Cu2HfBr6 [R-3] / SevenNet-0 (machine-learned potential) / shear modulus (Hill average) 3.67 GPa / Young's modulus (Hill average) 9.42 GPa / elastic constant C11 18.20 GPa / elastic constant C12 6.58 GPa / elastic constant C13 3.57 GPa / elastic constant C33 8.04 GPa
Y2RuSi [P4/mmm] / DFT (r2SCAN) / density of states within about 0.2 eV of the Fermi level 0.432 states/eV per atom / mean Fermi velocity 5.684 10⁵ m/s / Drude plasma energy (mean over directions) 4.809 eV / Drude plasma energy (in the basal plane) 4.381 eV / Drude plasma energy (along c) 5.565 eV / resistivity times mean free path, ρλ (mean over directions) 14.58 10⁻¹⁶ Ω m²